DFT results

When Zn₈Sb [I4/mmm, No. 139] is calculated with r²SCAN, the D(EF) with spin-orbit interaction is 0.30 per eV per atom.

We ran r²SCAN on Ni₂PtCu₂Zn₂ [C2/m, No. 12] and found that its unscreened plasma frequency is 5.15 eV, its r.m.s. Fermi speed is 4.58 ×10⁵ m/s, its ρ0 × λ is 9.65 ×10⁻¹⁶ Ω m², its lowest Drude plasma frequency is 5.08 eV, its maximum plasma energy ħω_p is 5.26 eV and its product of bulk resistivity and mean free path (ρ0λ) along the optimal axis is 9.25 ×10⁻¹⁶ Ω m².

We ran r²SCAN on Ca₂RuSbO₆ [P2₁/c, No. 14] and found that its electron effective mass mn* (density of states) is 19 m_0, its conduction band effective density of states Nc at 300 K is 2.1e+21 cm^-3, its gap to the next-higher conduction band in the same spin channel is 0.00 eV, its hole effective mass mh* is 11 m_0, its mdh* is 16 m_0 and its effective density of states in the valence band at 300 K is 1.6e+21 cm^-3.

We ran r²SCAN on Ti₈NiPd₃ [P4/mmm, No. 123] (remark: metallic, and in good metals electrons carry most of the heat) and found that its K/G is 2.42, its speed of longitudinal sound waves is 5.90 km/s, its shear wave velocity is 3.04 km/s, its average sound velocity is 3.41 km/s, its Debye temperature (ΘD) is 406 K and its lower limit of lattice thermal conductivity is 1.1 W m⁻¹ K⁻¹.

When SrNbAsO6 [P312] is calculated with r²SCAN, the distance to the convex hull is 71 meV atom⁻¹, the atomisation energy per atom is 5.59 eV atom⁻¹ and the density is 4.79 g cm⁻³.

When Sr6AgSi2 [Immm] is calculated with r²SCAN, the unscreened plasma frequency is 1.57 eV, the r.m.s. Fermi speed is 3.23 ×10⁵ m/s, the ρ0 × λ is 69.6 ×10⁻¹⁶ Ω m², the lowest Drude plasma frequency is 1.25 eV, the maximum plasma energy ħω_p is 1.98 eV and the product of bulk resistivity and mean free path (ρ0λ) along the optimal axis is 51.6 ×10⁻¹⁶ Ω m².

We ran r²SCAN on YCu₂AlSi [I4mm, No. 107] and found that its Bader volume averaged over Y sites is 15.6 Å^3, its Bader volume averaged over Cu sites is 17.5 Å^3, its Bader volume averaged over Al sites is 10.6 Å^3 and its Bader volume averaged over Si sites is 20.8 Å^3.

We ran r2SCAN+U shifted to the HSE06 gap on CsV₂MoO₈ [P1̄, No. 2] and found that its RI at 589 nm (vibration direction 54° from a) is 1.98, its refractive index at 589 nm at 13° to the c axis is 2.28 and its n(589 nm) at 26° from the b axis is 2.30.

When PbTiO₃ [C2/c, No. 15] is calculated with r²SCAN, the electron effective mass me* at 23° from the (001) normal is 1.2 m_0, the electron effective mass at 4° from [101] is 2.1 m_0 and the electron effective mass along b is 5.9 m_0.

When LaHgO₂Cl [P2₁/m, No. 11] is calculated with r²SCAN, the 5d-projected electron count per La site in the occupied bands is 1.1, the centroid of the occupied La 5d PDOS (E_VBM = 0) is -2.25 eV, the 4f-projected electron count per La site in the occupied bands is 0.2, the centroid of the occupied La 4f PDOS (E_VBM = 0) is -1.27 eV, the 5d-projected electron count per Hg site in the occupied bands is 9.7 and the centroid of the occupied Hg 5d PDOS (E_VBM = 0) is -5.58 eV.

We ran r2SCAN with spin–orbit coupling on C₁₈H₃₀Ag₆N₄O₁₈S₂ [P1̄, No. 2] and found that its valence-band spin splitting is 0.00 meV, its valence-band linear Rashba/Dresselhaus spin-splitting coefficient is 0.00 eV Å, its SOC-induced conduction-band spin splitting is 0.00 meV and its spin-splitting strength α in the conduction band is 0.00 eV Å.

We ran r²SCAN on NaEuTiNbO6F [Imma] and found that its magnetic polarization J is 0.52 T.